Simulation summary

r²SCAN run on Ba2PaVO6 (111) (Fm-3m) finished: surface energy = 1.1 J/m2
r²SCAN run on chalcopyrite MgSiAs2 (103) finished: surface energy = 0.9 J/m2
r²SCAN run on ScCrCAs (P63mc), (10-12) surface finished: surface energy = 1.6 J/m2
r2SCAN+rVV10 run on Sb2Se2S (101) (Pnma) finished: surface energy = 0.3 J/m2
r2SCAN+rVV10 run on MoMnRu6 (P-6m2), (10-11) surface finished: surface energy = 3.4 J/m2
r²SCAN run on NaCrTe2 (P63mc), (10-10) surface finished: surface energy = 0.4 J/m2
r²SCAN run on ordered Sn0.5Ge0.5 (100) (P21/m) finished: surface energy = 0.8 J/m2
r2SCAN+rVV10 run on BO (010) (Pnnm) finished: surface energy = 0.3 J/m2
r2SCAN+U run on MnHfO3 (0001) (R3c) finished: surface energy = 1.6 J/m2
GGA-PBEsol run on FeCo3Ni3B3 (0001) (P63mc) finished: surface energy = 2.8 J/m2
r²SCAN run on LiBrF4 (102) (P4/nmm) finished: surface energy = 0.1 J/m2
r²SCAN run on cubic La2O3 (Ia-3), (111) surface finished: surface energy = 0.8 J/m2